First-principles data

r²SCAN gives hcp Hf a mean CLTE (100 K) of 5.2 ppm/K, a mean CLTE (200 K) of 6.1 ppm/K, a mean CLTE (300 K) of 6.4 ppm/K, a mean CLTE (400 K) of 6.5 ppm/K, a mean CLTE (500 K) of 6.5 ppm/K and a mean CLTE (700 K) of 6.6 ppm/K. Experiment gives it a linear thermal expansion coefficient of 5.9 10⁻⁶/K (hcp, 273 to 1273 K).